Calculated properties

Compound & Space group & System & Method & Remark & Result \\
\hline
inverse spinel Zn2SnO4 & P4122 & Re replacing Sn & hybrid DFT (HSE06) & - & closest rhenium–oxygen distance, charge state +3 1.77 Å; Re dopant offset from the lattice site at q = +3 0.09 Å; closest rhenium–oxygen distance, charge state +2 1.77 Å; Re dopant offset from the lattice site at q = +2 0.06 Å; closest rhenium–oxygen distance, charge state +1 1.89 Å; Re dopant offset from the lattice site at q = +1 0.00 Å \\
ordered PbZr0.5Ti0.5O3 & R3m & Re replacing Ti & DD-RSH-CAM & this charge state isn't settled & closest rhenium–oxygen distance, charge state 0 2.01 Å; Re dopant offset from the lattice site at q = 0 0.12 Å; closest rhenium–oxygen distance, charge state -1 2.00 Å; Re dopant offset from the lattice site at q = -1 0.13 Å \\